Calculations on the (100) surface of SrPb2Hf2S7 in Cmc21 with r2SCAN yield a surface energy of 0.16 J/m2. With r2SCAN, we obtain for HoCuZn2O4(10-10) surface in P-3m1, trigonal a surface energy of 0.94 J/m2.